Calculated properties

compound, space group, functional, theoretical smallest direct gap [eV]
AlTa2O6 (aluminum tantalum oxide), P42/mnm, r2SCAN meta-GGA, 0.77